Computed values

TiCoRhSi in Cmmm, 2 + 2 superlattice / PBEsol / calculated bandgap energy: 0.0 eV